DFT results

## MoLiO3 (space group #161)
vdW-DF3-opt2 results
crystal density: 4.88 g/cm^3
energy above the lowest-energy combination of other phases: 44 meV/atom
electronic DOS g(EF): 0.30 per eV per atom

## Ru2CaSe5 (space group #2)
r2SCAN results
crystal density: 6.48 g/cm^3
energy above the lowest-energy combination of other phases: 174 meV/atom
cohesive energy per atom: 4.21 eV/atom

## BiGaO3 (space group Cmc21)
r2SCAN+rVV10 results
crystal density: 8.46 g/cm^3
energy above the lowest-energy combination of other phases: 17 meV/atom
cohesive energy per atom: 4.53 eV/atom

## WNbZrN5 (space group #14)
r2SCAN results
crystal density: 6.90 g/cm^3
cohesive energy per atom: 6.57 eV/atom

## FeBi2Te5 (space group #2)
r2SCAN+rVV10 results
crystal density: 7.16 g/cm^3
energy above the lowest-energy combination of other phases: 58 meV/atom
cohesive energy per atom: 2.96 eV/atom
electronic DOS g(EF): 0.24 per eV per atom

## RuBiO4 (space group #4)
r2SCAN+rVV10 results
crystal density: 8.32 g/cm^3
cohesive energy per atom: 4.62 eV/atom

## In6B (space group C2/m)
r2SCAN results
crystal density: 6.95 g/cm^3
cohesive energy per atom: 2.86 eV/atom
electronic DOS g(EF): 0.36 per eV per atom

## SrCaAu2As2 (space group Imm2)
r2SCAN results
crystal density: 7.72 g/cm^3
energy above the lowest-energy combination of other phases: 83 meV/atom
cohesive energy per atom: 3.69 eV/atom
electronic DOS g(EF): 0.25 per eV per atom

## Fe3Sr2PoO6 (space group #121)
r2SCAN results
crystal density: 4.51 g/cm^3
energy above the lowest-energy combination of other phases: 26 meV/atom
cohesive energy per atom: 5.08 eV/atom

## WTaCaC (space group #38)
r2SCAN results
crystal density: 8.90 g/cm^3
energy above the lowest-energy combination of other phases: 152 meV/atom
cohesive energy per atom: 6.60 eV/atom
electronic DOS g(EF): 0.52 per eV per atom

## Ni4Ti2P3 (space group #164)
r2SCAN+rVV10 results
crystal density: 6.30 g/cm^3
energy above the lowest-energy combination of other phases: 139 meV/atom
cohesive energy per atom: 5.27 eV/atom
electronic DOS g(EF): 0.55 per eV per atom

## Bi2SiS5 (space group P-1)
r2SCAN+rVV10 results
crystal density: 5.22 g/cm^3
energy above the lowest-energy combination of other phases: 25 meV/atom
cohesive energy per atom: 3.70 eV/atom

## Hf2ScNa5S8 (space group #12)
HSE06 results
crystal density: 3.92 g/cm^3
energy above the lowest-energy combination of other phases: 42 meV/atom

## Al3NiSiN5 (space group #55), ISPIN = 1
r2SCAN results
crystal density: 3.79 g/cm^3
cohesive energy per atom: 5.45 eV/atom

## IrCuO2 (space group #166)
r2SCAN results
crystal density: 11.33 g/cm^3
energy above the lowest-energy combination of other phases: 161 meV/atom
cohesive energy per atom: 4.75 eV/atom
electronic DOS g(EF): 0.43 per eV per atom

## TaAu2SbO6 (space group #12)
SCAN results
crystal density: 8.94 g/cm^3

## PtNi4Co3 (space group #187)
r2SCAN results
crystal density: 11.10 g/cm^3
energy above the lowest-energy combination of other phases: 52 meV/atom
cohesive energy per atom: 4.82 eV/atom
electronic DOS g(EF): 0.90 per eV per atom

## Sc3LaO6 (space group #14)
r2SCAN results
crystal density: 4.77 g/cm^3

## AlVO4B (space group #62)
r2SCAN+U results
crystal density: 3.98 g/cm^3
energy above the lowest-energy combination of other phases: 67 meV/atom

## TiLa3P5 (space group #193)
r2SCAN results
crystal density: 5.31 g/cm^3
energy above the lowest-energy combination of other phases: 89 meV/atom
cohesive energy per atom: 5.15 eV/atom
electronic DOS g(EF): 0.24 per eV per atom

## NiMn4Si5 (space group #19)
r2SCAN results
crystal density: 6.02 g/cm^3
cohesive energy per atom: 4.43 eV/atom
electronic DOS g(EF): 0.409 per eV per atom

## MgSO3·5H2O (space group #1)
r2SCAN+rVV10 results
crystal density: 1.89 g/cm^3
energy above the lowest-energy combination of other phases: 37 meV/atom
cohesive energy per atom: 3.87 eV/atom

## Tm3ScS6 (space group C2/m)
r2SCAN results
crystal density: 5.27 g/cm^3
energy above the lowest-energy combination of other phases: 31 meV/atom

## SnBe2Ag2S5 (space group #33)
r2SCAN+rVV10 results
crystal density: 4.40 g/cm^3
energy above the lowest-energy combination of other phases: 71 meV/atom
cohesive energy per atom: 3.92 eV/atom